Calculated properties

| Crystal | Symmetry | Case | Functional | Remark | Isotropic hyperfine coupling constant of ¹⁷⁷Hf [MHz] | Axial part (A∥ − A_iso)/2 of the ¹⁷⁷Hf hyperfine tensor [MHz] |
|---|---|---|---|---|---|---|
| HZO | Pc | Sr_Hf–H_i, polar orthorhombic phase, Hf and Zr in alternate (001) planes, charge 0, spin 1/2, about C1 symmetry, nucleus: Hf with 7 O at 2.03 to 2.25 Å, 2.09 Å from the atom with the most spin | r2SCAN on HSE06 geometries | this charge is never the stable one; the isotropic part lacks core polarization | -22.7 | -0.82 |
| ferroelectric orthorhombic hafnium oxide | - | F_O–Mg_Hf, charge 0, spin 1/2, on the O site with 3 Hf at a mean 2.10 Å, about C1 symmetry, nucleus: Hf with 7 O at 2.02 to 2.27 Å, 2.27 Å from the atom with the most spin | r2SCAN on HSE06 geometries | this charge is never the stable one; the electron may be partly the host's own; the isotropic part lacks core polarization | -14.5 | -0.46 |
| hafnon (hafnium silicate) | - | V_Si, charge +2, spin 2, about Cs symmetry, nucleus: Hf with 8 O at 2.06 to 2.30 Å, 4.68 Å from the atom with the most spin | PBEsol on HSE06 geometries | a lower, rearranged state exists; the state is in doubt; the isotropic part lacks core polarization | -5.47 | 0.55 |
| θ-Al2O3 | C2/m | Hf on Al's site, charge 0, spin 1/2, on the Al site with 6 O at a mean 1.93 Å, about Cs symmetry, nucleus: Hf with 6 O at 2.04 to 2.25 Å, part of the defect and with the most spin | r2SCAN on HSE06 geometries | hardly checked against measurements for such a metal; the orbital term is left out, and may be large; the isotropic part lacks core polarization | 226 | -9.11 |